* amorphous Ga-Zn-O with Ga:Zn = 5:1, Ga atom (bonded to 4 O at 1.78 to 1.85 Å), sample 4, generated by quenching, no defect introduced: HSE06 on r2SCAN geometries (remark: such values missed their lab check; a learned potential made the glass) ⁷¹Ga NMR quadrupolar coupling parameter C_Q -13.6 MHz
* amorphous In-Ga-O with In:Ga = 1:5, Ga atom (bonded to 5 O; 3.78 Å from the defect) at an O vacancy holding one H (charge -1; as H on metal; the missing O was bonded to 1 In and 2 Ga; nearest metals Ga at 1.3 Å, Ga at 1.8 Å, In at 2.4 Å, Ga at 3.1 Å and Ga at 3.6 Å): LAK on r2SCAN geometries (remark: such values missed their lab check; a learned potential made the glass; the structure isn't a minimum in HSE06; it may ionize in a larger cell; metals trap two of the electrons, and in HSE06 such forms are almost never as stable as charge +1) ⁷¹Ga NMR quadrupolar coupling parameter C_Q 9.4 MHz
* amorphous Ga2O3, Ga atom (bonded to 5 O; 2.83 Å from the defect) at interstitial H (charge -1; as H on metal; nearest metals Ga at 1.6 Å, Ga at 1.8 Å, Ga at 2.8 Å, Ga at 2.8 Å and Ga at 3.0 Å): LAK on r2SCAN geometries (remark: such values missed their lab check; a learned potential made the glass; usually not the lowest form at this charge; includes a lasting rearrangement of the glass) ⁷¹Ga NMR quadrupolar coupling parameter C_Q -13.9 MHz
* amorphous Ga-Zn-O with Ga:Zn = 2:1, Ga atom (bonded to 4 O at 1.79 to 1.99 Å), sample 4, generated by quenching, no defect introduced: r²SCAN (remark: such values missed their lab check; a learned potential made the glass) ⁷¹Ga NMR quadrupolar coupling parameter C_Q -31.1 MHz, quadrupole asymmetry parameter η 0.81
* amorphous Ga-Zn-O with Ga:Zn = 1:2, Ga atom (bonded to 5 O; 3.61 Å from the defect) at an O vacancy (charge +2; the missing O was bonded to 1 Ga and 2 Zn; nearest metals Zn at 2.3 Å, Zn at 2.6 Å, Ga at 2.9 Å, Zn at 3.1 Å and Zn at 3.1 Å): HSE06 on r2SCAN geometries (remark: such values missed their lab check; a learned potential made the glass) ⁷¹Ga NMR quadrupolar coupling parameter C_Q 18.3 MHz
* amorphous In-Ga-Zn-O (In:Ga:Zn = 2:3:1), Ga atom (bonded to 4 O at 1.82 to 1.91 Å), sample 5, generated by quenching, no defect introduced: r²SCAN (remark: such values missed their lab check; a learned potential made the glass; the sign means little, as η is near 1) ⁷¹Ga NMR quadrupolar coupling parameter C_Q -21.0 MHz, quadrupole asymmetry parameter η 0.99
* amorphous In-Ga-Zn-O (In:Ga:Zn = 1:3:6), Ga atom (bonded to 5 O; 3.42 Å from the defect) at an O vacancy holding two H (charge 0; as two H on metals; the missing O was bonded to 4 Zn; nearest metals Zn at 1.8 Å, Zn at 2.1 Å, Zn at 2.4 Å, Zn at 2.8 Å and Ga at 3.4 Å): HSE06 on r2SCAN geometries (remark: such values missed their lab check; a learned potential made the glass) ⁷¹Ga NMR quadrupolar coupling parameter C_Q -8.3 MHz
* amorphous In-Ga-Zn oxide (In:Ga:Zn = 2:1:2), Ga atom (bonded to 4 O at 1.80 to 1.89 Å) (the 3rd highest in coupling of 3 such), defect-free, quenched sample 6: HSE06 on r2SCAN geometries (remark: such values missed their lab check; a learned potential made the glass) ⁷¹Ga NMR quadrupolar coupling parameter C_Q 10.8 MHz
* amorphous In-Ga-Zn-O (In:Ga:Zn = 2:1:3), Ga atom (bonded to 4 O; 3.11 Å from the defect) at interstitial H (charge -1; as a hydroxyl; nearest metals Zn at 2.6 Å, Zn at 2.6 Å, In at 2.6 Å, In at 2.8 Å and In at 2.8 Å): LAK on r2SCAN geometries (remark: such values missed their lab check; a learned potential made the glass; it may ionize in a larger cell; metals trap two of the electrons, and in HSE06 such forms are almost never as stable as charge +1; includes a lasting rearrangement of the glass; the sign means little, as η is near 1) ⁷¹Ga NMR quadrupolar coupling parameter C_Q 13.4 MHz
* amorphous In-Ga-Zn-O (In:Ga:Zn = 1:4:1), Ga atom (bonded to 4 O; 3.47 Å from the defect) at an O vacancy (charge 0; the missing O was bonded to 3 Ga; nearest metals Ga at 1.4 Å, Ga at 1.7 Å, Ga at 2.4 Å, Ga at 3.5 Å and In at 3.6 Å): LAK on r2SCAN geometries (remark: such values missed their lab check; a learned potential made the glass) ⁷¹Ga NMR quadrupolar coupling parameter C_Q -11.6 MHz
* amorphous In-Ga-Zn-O (In:Ga:Zn = 3:2:1), Ga atom (bonded to 4 O at 1.82 to 1.87 Å) (the higher in coupling of 2 such), sample 6, generated by quenching, no defect introduced: r²SCAN (remark: such values missed their lab check; a learned potential made the glass) ⁷¹Ga NMR quadrupolar coupling parameter C_Q 19.8 MHz, quadrupole asymmetry parameter η 0.36
* a-InGaZnO4 (cooling rate 270 K/ps), Ga atom (bonded to 5 O; 3.75 Å from the defect) at an O vacancy with one H 2.3 Å away (charge -1; as H on metal; the missing O was bonded to 2 In and 2 Zn; the metals nearest to the vacant site are Zn at 1.6 Å, In at 1.8 Å, Zn at 1.9 Å, In at 2.3 Å and Ga at 3.4 Å): HSE06 on r2SCAN geometries (remark: such values missed their lab check; a learned potential made the glass; it may ionize in a larger cell; metals trap two of the electrons, and in HSE06 such forms are almost never as stable as charge +1) ⁷¹Ga NMR quadrupolar coupling parameter C_Q -15.7 MHz
* amorphous Ga-Zn oxide (Ga:Zn = 1:1), Ga atom (bonded to 4 O; 3.12 Å from the defect) at an O vacancy holding one H (charge +1; as H on metal; the missing O was bonded to 1 Ga and 3 Zn; nearest metals Zn at 2.0 Å, Zn at 2.0 Å, Ga at 2.1 Å, Zn at 2.1 Å and Ga at 3.2 Å): LAK on r2SCAN geometries (remark: such values missed their lab check; a learned potential made the glass) ⁷¹Ga NMR quadrupolar coupling parameter C_Q 19.1 MHz
* amorphous In-Ga-O with In:Ga = 1:2, Ga atom (bonded to 4 O at 1.83 to 1.88 Å) (the lower in coupling of 2 such), sample 3, generated by quenching, no defect introduced: HSE06 on r2SCAN geometries (remark: such values missed their lab check; a learned potential made the glass) ⁷¹Ga NMR quadrupolar coupling parameter C_Q -11.4 MHz
* amorphous In-Ga-Zn-O (In:Ga:Zn = 1:3:2), Ga atom (bonded to 4 O; 2.96 Å from the defect) at an O vacancy with one H 3.6 Å away (charge -1; as H on metal; the missing O was bonded to 1 Ga and 3 Zn; the metals nearest to the vacant site are Zn at 1.2 Å, Ga at 1.6 Å, Zn at 2.4 Å, Ga at 3.0 Å and Ga at 3.5 Å): r²SCAN (remark: such values missed their lab check; a learned potential made the glass; metals trap two of the electrons, and in HSE06 such forms are almost never as stable as charge +1) ⁷¹Ga NMR quadrupolar coupling parameter C_Q 22.2 MHz, quadrupole asymmetry parameter η 0.81
* amorphous In-Ga-Zn-O (In:Ga:Zn = 3:1:2), Ga atom (bonded to 4 O; 2.58 Å from the defect) at an O vacancy holding two H (charge +2; as one H on metal and a hydroxyl; the missing O was bonded to 1 In and 2 Zn; nearest metals Zn at 1.9 Å, Zn at 2.0 Å, In at 2.1 Å, In at 3.3 Å and Ga at 3.4 Å): LAK on r2SCAN geometries (remark: such values missed their lab check; a learned potential made the glass; the sign means little, as η is near 1) ⁷¹Ga NMR quadrupolar coupling parameter C_Q 11.0 MHz